When an Ir dopant on a Cd site in orthorhombic CdP2 (1 of 16 replaced) is calculated with r²SCAN, the substitutional energy is 1.24 eV.
We ran r²SCAN on Y4SnSbSeS [P2/m] and found that its transverse acoustic velocity vT in polycrystalline form is 2.783 km/s and its Debye temperature from elastic constants is 308.5 K.
We ran r²SCAN on intermetallic Sr2MgGa3Sn4 [C222] and found that its a-axis length is 6.888 Å, its cell parameter along the b axis is 7.211 Å and its unit cell dimension c is 10.80 Å.
We ran r²SCAN on intermetallic Mg2Ag5Cu [Pbam] and found that its a-axis length is 5.756 Å, its cell parameter along the b axis is 11.36 Å and its unit cell dimension c is 4.094 Å.